NiPd4Au3 (I4/mmm) / r2SCAN / nearest-neighbour Ni–Pd distance: 2.73 angstrom / nearest-neighbour Pd–Au distance: 2.73 angstrom / nearest-neighbour spacing d(Au–Au): 2.82 angstrom